Simulation summary

interstitial H near the interface of SiO2 on relaxed Si0.25Ge0.75(001), 5.7 Å into the amorphous SiO2 from interface 2, bonded to 1 O at charge +1, bonded to 1 Si at charge -1 by HSE06 hybrid DFT (remark: one site in one model; one charge is only metastable; this method missed its lab check; includes rebonding) -> offset ΔQ of the potential energy minima in the configuration coordinate diagram, +1/0 4.6 amu^½ Å